Within N12, Ca3Nb2O8 (C2/m) is found to have a conduction-band effective mass of 0.76 m_e. monoclinic ordered Cs0.25Rb0.25K0.5CdAs (C2/m) (+1.2% [001] uniaxial strain) was studied in DFT (r2SCAN) (remark: without LO-TO splitting), where its highest Γ-point phonon frequency equals 198 cm^-1. Within optB86b-vdW, triclinic In6Te3Se2S (P1) (remark: doubtful: it includes the strain energy of another functional's geometry) is found to have an enthalpy of formation of -0.4 eV/atom. monoclinic AsTeCl (C2/m) was studied in rVV10, where its a equals 13.83 Å, its lattice constant b equals 3.969 Å, its c-axis length equals 6.801 Å, its density equals 4.688 g cm⁻³, its average nearest-neighbour interatomic distance equals 2.786 Å and its average bond length from Te to its 3 closest atoms equals 2.796 Å. Within hybrid DFT (HSE06), SrPtMg2Si (I4mm) (remark: doubtful: it includes the strain energy of another functional's geometry) is found to have an enthalpy of formation of -0.6 eV/atom. KNa2SbS2Se2 (Fmm2) was studied in DFT (PBEsol), where its bulk modulus B0 equals 18 GPa. trigonal MoTaN2 (P321) was studied in hybrid DFT (HSE06), where its atomic volume equals 11 Å³ per atom. hexagonal ordered Sn0.5Ge0.5N (P6_3/mmc) was studied in DFT (PBEsol), where its atomic volume equals 14 Å³ per atom.